Simulation summary

Compound, Symmetry, Method, Result
GaAl₅P₆, Pmm2, PET-OMAD-S (machine-learned potential), G_Hill 42.94 GPa; modulus of elasticity (Hill average) 109.7 GPa; VRH Poisson's ratio 0.277; empirically estimated Vickers hardness 6.484 GPa; longitudinal sound speed in the polycrystalline material 7.255 km/s; vt (polycrystal) 4.027 km/s
In₃AlSbAs₃, Amm2, DFT-LDA, K0 59 GPa
Hf2ZrSe4S2, Cm, r²SCAN+D3(BJ), calculated energy gap 0.95 eV
HfV₃C₂N₂, P3m1, DFT (PBEsol), elastic stiffness c33 565.7 GPa; elastic stiffness c44 177.0 GPa; VRH Poisson's ratio 0.256; longitudinal sound speed in the polycrystalline material 7.897 km/s; vt (polycrystal) 4.520 km/s; Debye characteristic temperature from elastic data 701.3 K
LaScV₂O₈, I-4m2, DFT (PBEsol), G_Hill 41.97 GPa; modulus of elasticity (Hill average) 113.5 GPa; highest zone-center phonon frequency of the computed cell 915.2 1/cm; mixing energy relative to LaVO₄ and ScVO₄ in the I41/amd structure 60.48 meV per atom; VRH Poisson's ratio 0.352; longitudinal sound speed in the polycrystalline material 6.535 km/s
RbRhS₂, R-3m, SevenNet-0 (machine-learned potential), enthalpy of formation -0.67 eV per atom
ScNb₂Pt₆Ni₃, C2/m, SevenNet-l3i5 (machine-learned potential), enthalpy of formation -0.65 eV per atom
In₆P₂As₃Sb, Pmm2, r2SCAN meta-GGA, enthalpy of formation -0.34 eV per atom